DFT results

r2SCAN predicts that Ag substituting for Ir in IrGe4 (P3121) (1 in 6) has a lattice parameter a of 6.255 Å, a c lattice constant of 7.871 Å, an average bond length at the dopant site (8 nearest neighbors) of 2.694 Å and a volumetric strain based on volume per atom of 1.492 %.
r2SCAN predicts that the (10-10) surface of Bi<sub>2</sub>BaLi<sub>4</sub> (No. 166) (4.2-Å-thick slab) (remark: doubtful: the cells may differ in a second way, such as a distortion that only some of them made, so their differences needn't come from the stated change) has a work function Φ of 2.4 eV.
HSE06 gives the (0 1 0) surface of SnZn<sub>5</sub>Sc<sub>6</sub> (No. 65) (14.2-Å-thick slab) a calculated band gap of 0.0 eV.
WC gives the (1 0 1) surface of TlNaO<sub>2</sub> (No. 141) (8.5-Å-thick slab) a calculated direct gap E<sub>g</sub>,dir of 1.242 eV.
WC gives the (110) surface of SrBiBS4 (C2/m) (11.2 Å film) an E<sub>vac</sub> − E<sub>CBM</sub> of 3.4 eV.
r2SCAN gives the (100) surface of BaZn2Bi2 (I4/mmm) (10.0 Å film) a surface energy of 0.4 J m⁻².
mBEEF gives a free-standing 2D crystal of Bi<sub>2</sub>CaO<sub>4</sub> (No. 166) (1 layer thick) (remark: doubtful: it includes the strain energy of another functional's geometry) an enthalpy of formation of -1.8 eV per atom.
PBEsol predicts that the (11-20) surface of Ba2NiGe (R3m) (8.5 Å film) has a work function Φ of 2.5 eV.
PBEsol gives the Ti<sub>Pd</sub> defect in CsCl-type CuPd (substitution level 1/16) an energy of substitution of -1.3 eV.
HISS gives Cl substituting for S (site 2 of 2) in Sc6Ge2PS3 (P-1) (1 in 9) a DOS within ~0.4 eV of E<sub>F</sub> of 0.201 states/eV per atom.
HSE06 predicts that the (010) surface of SrPdNiGa5 (Imm2) (7.1 Å film) has a DOS within ~0.2 eV of E<sub>F</sub> of 0.417 states/eV per atom.
rVV10 predicts that the neutral Mo<sub>i</sub> defect in VMo<sub>2</sub>WTe<sub>8</sub> (No. 187) (periodic cell with 36 atoms) (remark: doubtful) has a total spin moment m<sub>s</sub> of the cell of 0.114 μ_B and a highest spin magnetic moment among all atomic sites of 0.031 μ_B.
MS-PBEl predicts that a (001)-oriented film of InRh<sub>2</sub>Ta<sub>2</sub> (~8 Å thick, indexed on the ordered crystal's axes) has a DOS within ~0.2 eV of E<sub>F</sub> of 1.076 states/eV per atom.
r2SCAN predicts that the Cu<sub>Al</sub> defect in gamma-AlTi (substitution level 1/16) has an energy of substitution of 0.9 eV.
HSE03 gives the (1 0 0) surface of ZnRhSr (No. 129) (4.5-Å-thick slab) (remark: doubtful) a DOS within ~0.2 eV of E<sub>F</sub> of 0.467 states/eV per atom.
SOGGA11 predicts that a neutral In-on-Hf antisite in HfPt4In (P21/m) (24-atom cell, from the pure elements) (remark: doubtful: it includes the strain energy of another functional's geometry) has an E<sub>form</sub> of 2.9 eV.
r2SCAN gives SrNiAs2 (Cmcm) a calculated band gap of 0.0 eV.
optB86b-vdW gives the Pb<sub>In</sub> defect (site 7 of 7) in AlIn<sub>7</sub>Sb<sub>8</sub> (No. 1) (substitution level 1/14) a calculated ε(lowest unoccupied) − ε(highest occupied) of 0.000 eV.
HSE06 gives the (0 1 0) surface of Al<sub>3</sub>Ag<sub>4</sub> (No. 8) (7.4-Å-thick slab) a work function Φ of 4.1 eV.
PBEsol gives Al<sub>4</sub>NiLa<sub>2</sub>Ge<sub>2</sub> (No. 139) a cell volume per atom of 20 Å^3/atom.
r2SCAN gives Ir<sub>3</sub>CoLa<sub>2</sub> (No. 166) a DOS within ~0.4 eV of E<sub>F</sub> of 0.891 states/eV per atom and a highest zone-center phonon frequency of the computed cell of 198.4 cm⁻¹.
PBEsol+SOC gives the Pt<sub>Mg</sub> defect in akimotoite (MgSiO<sub>3</sub>) (No. 148) (substitution level 1/8) a total spin moment m<sub>s</sub> of the cell of 1.95 μ_B, a highest spin magnetic moment among all atomic sites of 1.245 μ_B and a maximum absolute m<sub>orb</sub> over all atomic sites of 0.405 μ_B.
HISS gives CdZnSb<sub>2</sub>Te<sub>4</sub>Cl<sub>2</sub> (No. 12) (remark: doubtful: the cell and its end members may not have kept one structure) a mixing energy relative to CdSbTe<sub>2</sub>Cl and ZnSbTe<sub>2</sub>Cl in the C2/m structure of 15.76 meV atom⁻¹.
LDA predicts that the neutral Vac<sub>Se</sub> defect in Ga<sub>2</sub>In<sub>2</sub>SeTe<sub>3</sub> (No. 156) (periodic cell with 32 atoms) has a calculated ε(lowest unoccupied) − ε(highest occupied) of 0.035 eV.